wurtzite ZnO, Sn substituting for Zn paired with a vacant Zn site, charge +1, spin 1/2, about C1 symmetry, nucleus: Zn with 4 O at 1.93 to 2.00 Å, 2.0 Å from the atom with the most spin
functional: r2SCAN on HSE06 geometries
⁶⁷Zn quadrupolar coupling constant C<sub>Q</sub>: 14.4 MHz
spin-up minus spin-down electron count in the atom's Voronoi cell: 0.011 electrons